| crystal | space group | system | method | remark | result |
|---|---|---|---|---|---|
| hexagonal Co | P6$_{3}$/mmc | suspended (10$\bar{1}$0)-oriented film, 0.43 nm in thickness,, atomic layers: 4, termination: Co (both surfaces), as-cut outer layer spacing: 0.71 Å | r2SCAN on rescaled PBEsol geometries | - | maximum magnetic moment per atomic site 1.99 Bohr magnetons; min. on-site moment μ$_{min}$ (negative if antiparallel to μ$_{max}$) 1.86 Bohr magnetons; sum of local magnetic moments per 4-atom cell 7.70 Bohr magnetons |
| cubic CoSi | P2$_{1}$3 | freestanding nanowire (growth direction [110], diameter 1 nm), 46 atoms per unit cell, composition Co$_{23}$Si$_{23}$ | r²SCAN | magnetic here, unlike the bulk, perhaps spuriously | maximum magnetic moment per atomic site 1.44 Bohr magnetons; min. on-site moment μ$_{min}$ (negative if antiparallel to μ$_{max}$) -0.07 Bohr magnetons; sum of local magnetic moments per 46-atom cell 14.97 Bohr magnetons |
| hexagonal Ru | P6$_{3}$/mmc | suspended (10$\bar{1}$0)-oriented film, 0.7 nm in thickness,, 6-atomic-layer film, two Ru-terminated surfaces, each with a first interlayer distance of 0.78 Å as cleaved, 8.7 Cl adatoms per nm² in an ordered array on the upper one | RPBE on rescaled r2SCAN geometries | functionals differ widely on its moments | maximum magnetic moment per atomic site 0.12 Bohr magnetons; min. on-site moment μ$_{min}$ (negative if antiparallel to μ$_{max}$) -0.01 Bohr magnetons; sum of local magnetic moments per 7-atom cell 0.14 Bohr magnetons |